Simulation summary

Formula	Space group	Theory	Result
orthorhombic BaZn₂Si₂O₇	Cmcm	DFT (r2SCAN)	average Bader charge of Ba 1.69 e; average Bader charge of Zn 1.36 e; average Bader charge of Si 3.31 e; average Bader charge of O -1.58 e
AuO	P21/c	DFT (r2SCAN)	VB1–VB2 splitting 1.01 eV
tetragonal intermetallic MgZrAg₂	P4/mmm	DFT (r2SCAN)	bare conduction-electron plasma energy Ep 6.01 eV; lowest unscreened intraband plasma energy over electric-field directions 5.21 eV; energy of the lowest plasmon mode 11.35 eV; localised surface plasmon Q factor (−ε1/ε2) for 633 nm light 0.50; solar energy absorption of an opaque layer 35 %; luminous transmittance T_lum for a 10 nm thin film 44 %
orthorhombic intermetallic Cu₆ZnIn	Pmm2	DFT (r2SCAN)	ratio of absorption cross-section to particle volume for a small sphere suspended in water at wavelengths of 400 to 700 nm 29 μm²/μm³; ratio of absorption cross-section to particle volume for a small sphere suspended in water at wavelengths of 700 to 1350 nm 1.4 μm²/μm³